Computed values

compound  space group  system  lab value  method  result
Ag8Cu8Ti4SeS15  Cm  -  -  HSE06  lattice constant a 24.80 Å; lattice constant b 7.921 Å; lattice constant c 7.926 Å
Ag2Cu3Al8  Cmmm  In substituting for Ag, 1 in 4  -  r²SCAN  lattice constant a 8.232 Å; lattice constant b 12.73 Å; lattice constant c 4.116 Å; mean distance from the doped site to its 8 nearest neighbours 2.746 Å; change in volume per atom 3.089 %
CdHgSSe  P3m1  -  -  r²SCAN  lattice constant a 4.266 Å; lattice constant c 20.89 Å
Sr2IrPt3Ge4  P-4m2  -  -  r²SCAN  lattice constant a 4.284 Å; lattice constant c 10.50 Å
Ti2TaAl9  P-1  cadmium atom occupying an aluminum lattice site (Cd_Al) (site 3 of 4), 1 in 18  -  r²SCAN  lattice constant a 5.089 Å; lattice constant b 5.456 Å; lattice constant c 7.444 Å; mean distance from the doped site to its 12 nearest neighbours 2.867 Å; change in volume per atom 1.871 %
ZnSnPSb  Cc  silicon atom occupying a phosphorus lattice site (Si_P), 10% Si  -  r²SCAN  lattice constant a 8.468 Å; lattice constant b 8.474 Å; lattice constant c 7.290 Å; mean distance from the doped site to its 4 nearest neighbours 2.481 Å; change in volume per atom 0.128 %
YNi4In  F-43m  cobalt atom occupying a nickel lattice site (Co_Ni), 1 in 16  -  r²SCAN  lattice constant a 6.999 Å; mean distance from the doped site to its 6 nearest neighbours 2.457 Å; change in volume per atom 0.431 %
Cs2ZrO3  Cmcm  -  -  r²SCAN  lattice constant a 11.36 Å; lattice constant b 7.721 Å; lattice constant c 5.955 Å
CsTe4  P21/c  antimony atom occupying a tellurium lattice site (Sb_Te) (site 3 of 4), 1 in 32  -  r²SCAN  lattice constant a 8.158 Å; lattice constant b 7.288 Å; lattice constant c 14.18 Å; mean distance from the doped site to its 5 nearest neighbours 3.112 Å; change in volume per atom -1.342 %
laitakarite (Bi4Se3)  -  -  a = 4.27, c = 40 Å (hexagonal axes, R-3m, single crystal, X-ray diffraction)  r2SCAN+D3(BJ)  lattice constant a 4.272 Å; lattice constant c 40.66 Å
Ti2CrIr  P4/mmm  -  -  PBEsol  lattice constant a 4.304 Å; lattice constant c 3.005 Å
NbS2Br2  C2/m  -  -  HSE06+D3  lattice constant a 6.579 Å; lattice constant b 11.29 Å; lattice constant c 7.111 Å; density 4.260 g/cm³; mean distance to the nearest neighbour 2.374 Å; β of the conventional cell 110.7 °